a-InGaZnO4 model prepared by cooling at 270 K/ps, O atom (bonded to 2 Ga and 2 Zn; 2.64 Å from the defect) at an O vacancy (charge 0; the missing O was bonded to 1 In, 1 Ga and 2 Zn; nearest metals In at 1.6 Å, Zn at 1.8 Å, Ga at 2.3 Å, Zn at 2.8 Å and Ga at 3.4 Å)
functional: HSE06 on r2SCAN geometries
remark: such values missed their lab check; a learned potential made the glass
nuclear quadrupole coupling constant C_Q of ¹⁷O: 2.37 MHz